r²SCAN+rVV10 gives CdAs2 (P43212) an energy of formation of -0.04 eV/atom. Experimentally, CdAs2 (I4122) has a formation enthalpy of -4.2 kcal/mol (298 K).